Simulation summary

Ag8Ge in I4/mmm; GFN1-xTB (tight binding); bulk modulus B: 108 GPa